Simulation summary

We ran r2SCAN+rVV10 on an N atom (in C6H16HfN2; bonded to 2 C and Hf; one of 2 alike) of the adsorbed product of the step O-H* + O-Hf(NEtMe)3* → (O)2Hf(NEtMe)2* + HNEtMe (earlier: Hf(NEtMe)4 binds at O-H and loses NEtMe as HNEtMe) on (101)-oriented α-cristobalite SiO2 with a single-silanol surface concentration of 4.9 × 10¹⁴ cm⁻² (surface concentration Γ = 0.61 nm⁻²) (remark: the product may have lower forms) and found that its shortest bond length N-C is 1.45 Å, its longest bond length N-C is 1.46 Å, its bond length N-Hf is 2.01 Å and its height above the adsorbate-free surface's top heavy atom is 2.4 Å.